DFT results

Task: estimate the PBEsol on r²SCAN+rVV10 geometries result for an m-ZrO₂ (001) slab in vacuum (P21/c, 4 cation layers) (H₂O coverage of 2 per 27 Å² on each side) (remark: not checked against measurements; sensitive to the arrangement of H).
Answer: magnitude of the vacuum potential step across the slab 0.00 eV

Q: What does HSE06 give for an O-vacancy defect near the Hf₀.₅Zr₀.₅O₂(100) (orthorhombic)/SiO₂ (amorphous) interface (2-coordinated site (all Si) in amorphous SiO₂, 4.4 Å away from interface 1) (remark: one site in one model; not converged with the cell's size; this method missed its lab check; includes rebonding)?
A: The mass-weighted structural difference between the equilibrium geometries in charge states +2 and 0 is 11.2 amu^½ Å.

Q: What does PBE0-D3(BJ)//ωB97X-D3(BJ) give for the gas-phase ion-pair formation e⁻ + V(OiPr) → V⁺ + OiPr⁻ + e⁻ (remark: not checked against measurements)?
A: The reaction threshold energy from thermochemistry at 0 K is 8.94 eV.

Q: What does CCSD(T)//ωB97X-D3(BJ) give for the gas-phase ion-pair formation e⁻ + NHMe → NMe⁺ (rearranged) + H⁻ + e⁻ (parent molecule: methylaminyl radical) (remark: not checked against measurements)?
A: The reaction threshold energy from thermochemistry at 0 K is 10.46 eV.

Q: What does rev-vdW-DF2//r²SCAN+rVV10 give for MoO2Cl2 adsorbed on a full inhibitor layer of acetylacetone (enol) (bound by Hacac → C5H7O2* + ½ H2; 3.3 per nm²), less one molecule per cell, on bare Mo(110) (1.54 nm² cell) (remark: not checked against measurements; its electronic state is in doubt)?
A: The molecular ΔE_ads (negative for binding) is -2.80 eV.

Q: What does r²SCAN+rVV10 give for the reaction Si-F + HCl → Si-Cl + HF of one molecule with one Si-F bond in amorphous silicon oxyfluoride (SiOF) whose F atomic fraction is 7% (represented by Si₃₆F₈O₆₈) (at one 1.58 Å bond picked for a low transition state, with the attacked Si bonded to F at 1.58, O at 1.61, O at 1.61 and O at 1.61 Å, and the leaving F to 1 Si, at the transition state) (remark: the glass is a bond-switching model)?
A: The Bader charge on the attacked Si atom is 3.21 e, the leaving F Bader charge is -0.78 e, the QTAIM charge of the molecule's Cl atom is -0.62 e and the Bader charge on the transferred H atom is 0.62 e.

Task: estimate the r²SCAN + a Boltzmann size-effect model result for TiNi2Cu in Pmmn ((011) top surface, current in that plane and perpendicular to [100], single crystal with fully diffuse surfaces, with the a axis shorter than b) (remark: not checked against measurements; its bulk resistivity comes from a calculation that missed its lab check).
Answer: thin-film resistivity at 295 K and 5 nm thickness 31.3 micro-ohm cm, thin-film resistivity at 295 K and 10 nm thickness 25.6 micro-ohm cm and thin-film resistivity at 295 K and 20 nm thickness 22.2 micro-ohm cm

Q: What does RPBE ΔSCF on r²SCAN+rVV10 geometries give for a surface Al atom (bonded to 9 Al, and to N of the adsorbate; 0.3 Å above the adsorbate-free surface's top heavy atom) beside intact adsorbed aniline on clean (111) surface of aluminum (surface concentration Γ = 0.91 nm⁻²) (remark: its lab check passed, but had no case like this)?
A: The binding energy Eb of the aluminum 2p3/2 level with respect to the Fermi energy after calibration to one experimental line is 73.08 eV and the XPS chemical shift of Al 2p3/2 from the substrate component is 0.44 eV.

Q: What does rev-vdW-DF2 give for the reaction HCOOH* → HCO* + OH* on Ni(111)?
A: The transition-state C–O bond length for the bond being broken is 1.74 Å, the ν_imag of the transition state (magnitude, slab frozen) is 285 1/cm, the net Bader charge on the adsorbate in the activated complex is -0.62 e and the zero-point vibrational energy correction to the forward reaction barrier is -0.07 eV.

Task: estimate the r²SCAN+rVV10 result for cation–anion codoped Pca2₁ ZrO₂ (Sc on 3.12% of cation sites, F on 1.56% of anion sites) (zero external stress, single Zr₃₁ScO₆₃F SQS cell, concerted ferroelectric switching by O migration across the cation layers via Pbcm) (remark: this method missed its lab check; real films switch at far lower fields).
Answer: forward-switching intrinsic Ec, from the steepest gradient of the energy–polarization path 13.4 MV/cm and Ec,int from the path's maximum slope, backward direction 13.4 MV/cm

Task: estimate the PBEsol (partly with r²SCAN force constants) + T-matrix and Boltzmann transport result for a Ti dopant on a Mg site in B1 magnesium monoxide (defects of charge +2 at 1 × 10²⁰ cm⁻³, no scattering by free electrons or holes) (remark: the same calculation in r2SCAN missed its lab check on dopants that give free carriers; the defect's scattering is probably a little low).
Answer: LTC at 300 K with a 20 nm boundary MFP 16.7 W m-1 K-1, LTC at 300 K with a 100 nm boundary MFP 26.1 W m-1 K-1 and LTC at 300 K with a 1000 nm boundary MFP 35.1 W m-1 K-1

Q: What does HSE06 give for a vacant N site next to a B dopant on a Si site in β-trisilicon tetranitride in P6₃/m (S = 1/2 center of charge +1 and roughly Cs symmetry, on the N site coordinated by 3 Si at 1.73 Å on average) (remark: this charge is never the stable one)?
A: The total spin population on the B atoms is 0.02 electrons, the total spin population on the N atoms is 0.34 electrons and the total spin population on the Si atoms is 0.65 electrons.